Calculated properties

gas-phase dissociation ZrCp(OH) → ZrCp + OH by CCSD(T)//ωB97X-D3(BJ) (remark: not checked against measurements; a ground state's spin is unsure) -> BDE(0 K) 5.80 eV
removal of one hydrogen atom from an isolated SiHFBr molecule to leave SiFBr by B2GP-PLYP-D3(BJ)//ωB97X-D3(BJ) (remark: not checked against measurements) -> BDE(0 K) 1.89 eV
gas-phase dissociation SnH3(SMe) → SnH2(SMe) + H by ωB97M-V//ωB97X-D3(BJ) (remark: not checked against measurements) -> BDE(0 K) 3.09 eV
the gas-phase dissociation HfH2Cl2 → HfHCl2 + H by r2SCAN-D4//ωB97X-D3(BJ) (remark: not checked against measurements) -> BDE(0 K) 3.21 eV
MnBr + CO dissociation channel of the isolated MnBr(CO) molecule by ωB97M-V//ωB97X-D3(BJ) (remark: not checked against measurements) -> BDE(0 K) 0.61 eV
gas-phase dissociation CoCl2(NHMe2) → CoCl(NHMe2) + Cl by ωB97M-V//ωB97X-D3(BJ) (remark: not checked against measurements) -> BDE(0 K) 3.75 eV
gas-phase diatomic SeF dissociating to Se + F by r2SCAN-D4//ωB97X-D3(BJ) (remark: not checked against measurements) -> BDE(0 K) 3.49 eV
gas-phase dissociation InCl2(SMe) → InCl(SMe) + Cl by r2SCAN-D4//ωB97X-D3(BJ) (remark: not checked against measurements) -> BDE(0 K) 3.71 eV
the gas-phase dissociation MoH(CO)4 → Mo(CO)4 + H by PBE0-D3(BJ)//ωB97X-D3(BJ) (remark: not checked against measurements) -> BDE(0 K) 1.64 eV
the gas-phase dissociation HfEtCl2 → HfEtCl + Cl by PBE0-D3(BJ)//ωB97X-D3(BJ) (remark: not checked against measurements; the spin-orbit correction may lower a closed shell slightly too much) -> BDE(0 K) 5.34 eV
gas-phase dissociation BMe2(NMe3) → BMe(NMe3) + CH3 by PBE0-D3(BJ)//ωB97X-D3(BJ) (remark: not checked against measurements) -> BDE(0 K) 3.86 eV
Sn(SH) + SH dissociation channel of the isolated Sn(SH)2 molecule by CCSD(T)//ωB97X-D3(BJ) (remark: not checked against measurements) -> BDE(0 K) 3.08 eV
gas-phase dissociation PH2Ph → PH2 + Ph by r2SCAN-D4//ωB97X-D3(BJ) (remark: not checked against measurements) -> BDE(0 K) 3.20 eV
gas-phase dissociation RuMeCl3 → RuMeCl2 + Cl by ωB97M-V//ωB97X-D3(BJ) (remark: not checked against measurements; a ground state's spin is unsure) -> BDE(0 K) 2.50 eV
gas-phase dissociation ScMe3 → ScMe2 + CH3 by r2SCAN-D4//ωB97X-D3(BJ) (remark: not checked against measurements) -> BDE(0 K) 2.67 eV
removal of one oxygen atom from an isolated SO2F molecule to leave SOF by B2GP-PLYP-D3(BJ)//ωB97X-D3(BJ) (remark: not checked against measurements) -> BDE(0 K) 3.56 eV
removal of one chlorine atom from an isolated MoF4Cl2 molecule to leave MoF4Cl by B2GP-PLYP-D3(BJ)//ωB97X-D3(BJ) (remark: not checked against measurements) -> BDE(0 K) 1.95 eV
the gas-phase dissociation SiH2(NHMe2) → SiH2 + HNMe2 by PBE0-D3(BJ)//ωB97X-D3(BJ) (remark: not checked against measurements) -> BDE(0 K) 1.51 eV
removal of one chlorine atom from an isolated AsCl2(NCO) molecule to leave AsCl(NCO) by PBE0-D3(BJ)//ωB97X-D3(BJ) (remark: not checked against measurements) -> BDE(0 K) 3.17 eV
the gas-phase dissociation GaMe(hfac) → GaMe + hfac, hfac: hexafluoroacetylacetonato by PBE0-D3(BJ)//ωB97X-D3(BJ) (remark: not checked against measurements) -> BDE(0 K) 3.40 eV
gas-phase dissociation InMe(dmae) → In(dmae) + CH3, dmae: 2-dimethylaminoethoxo by B2GP-PLYP-D3(BJ)//ωB97X-D3(BJ) (remark: not checked against measurements) -> BDE(0 K) 0.66 eV
the gas-phase dissociation MoCp(allyl) → MoCp + allyl by r2SCAN-D4//ωB97X-D3(BJ) (remark: not checked against measurements; a ground state's spin is unsure) -> BDE(0 K) 3.43 eV
gas-phase diatomic MnBr dissociating to Mn + Br by B2GP-PLYP-D3(BJ)//ωB97X-D3(BJ) (remark: not checked against measurements; includes a large, rough spin-orbit shift) -> BDE(0 K) 2.85 eV
removal of one iodine atom from an isolated CCl2I2 molecule to leave CCl2I by PBE0-D3(BJ)//ωB97X-D3(BJ) (remark: not checked against measurements) -> BDE(0 K) 1.51 eV
removal of one iodine atom from an isolated SiF2I2 molecule to leave SiF2I by ωB97M-V//ωB97X-D3(BJ) (remark: not checked against measurements) -> BDE(0 K) 3.16 eV
gas-phase dissociation HfCp(OH) → Hf(OH) + Cp by PBE0-D3(BJ)//ωB97X-D3(BJ) (remark: not checked against measurements) -> BDE(0 K) 4.32 eV
TiF3 + NH2 dissociation channel of the isolated TiF3(NH2) molecule by CCSD(T)//ωB97X-D3(BJ) (remark: not checked against measurements) -> BDE(0 K) 3.62 eV
removal of one fluorine atom from an isolated CF3COF molecule to leave CF2CFO, parent molecule: trifluoroacetyl fluoride by PBE0-D3(BJ)//ωB97X-D3(BJ) (remark: not checked against measurements) -> BDE(0 K) 4.71 eV
the gas-phase dissociation AlMe3(C2H4) → AlMe3 + C2H4 by B2GP-PLYP-D3(BJ)//ωB97X-D3(BJ) (remark: not checked against measurements) -> BDE(0 K) 0.28 eV
the gas-phase dissociation WCl2(NH2) → WCl(NH2) + Cl by r2SCAN-D4//ωB97X-D3(BJ) (remark: not checked against measurements; a ground state's spin is unsure) -> BDE(0 K) 4.68 eV
gas-phase dissociation Rh(MeCp)(CO)2 → Rh(CO)2 + MeCp by PBE0-D3(BJ)//ωB97X-D3(BJ) (remark: not checked against measurements) -> BDE(0 K) 3.64 eV
gas-phase dissociation LaH(NHMe)2 → La(NHMe)2 + H by B2GP-PLYP-D3(BJ)//ωB97X-D3(BJ) (remark: not checked against measurements) -> BDE(0 K) 2.79 eV